DFT results

formula; space group; system; theory; result
Ca2LaAl9; R-3m; -; HSE06; D(E) averaged from about 0.4 eV below to about 0.4 eV above EF 0.366 states/eV per atom
tetragonal Ir8Cr; I4/mmm, tetragonal; Cu at the Ir position (next to 1 Cr and 11 Ir), 1 in 24; r2SCAN; D(E) averaged from about 0.4 eV below to about 0.4 eV above EF 0.846 states/eV per atom
orthorhombic Mo3TiS6Se2; Pmm2, orthorhombic; neutral S vacancy (next to 2 Mo and 1 Ti), 24-atom cell; LDA; D(E) averaged from about 0.4 eV below to about 0.4 eV above EF 0.246 states/eV per atom
monoclinic AgCuCl8; C2, monoclinic; -; SOGGA11; D(E) averaged from about 0.4 eV below to about 0.4 eV above EF 0.457 states/eV per atom
Ti2VSe6; C2/m; -; vdW-DF2; "D(E) averaged from about 0.4 eV below to about 0.4 eV above EF 0.502 states/eV per atom; spin polarization around the Fermi energy 52.94 %; max. atomic spin moment ms 1.232 μB"
trigonal Mo3TiZr2N6; P312, trigonal; neutral antisite Zr on the Mo sublattice (site 3 of 3), 36-atom cell; PBEsol; D(E) averaged from about 0.4 eV below to about 0.4 eV above EF 0.364 states/eV per atom
Ca2IrPdN2; Pmmm; -; LDA; D(E) averaged from about 0.4 eV below to about 0.4 eV above EF 0.435 states/eV per atom
MnFe2PtNi4; Amm2; -; r²SCAN+rVV10; "D(E) averaged from about 0.4 eV below to about 0.4 eV above EF 0.576 states/eV per atom; spin polarization around the Fermi energy -52.89 %; max. atomic spin moment ms 3.704 μB; excess enthalpy over a mechanical mixture of Cmmm Mn3PtNi4 and Cmmm Fe3PtNi4 12.17 meV per atom"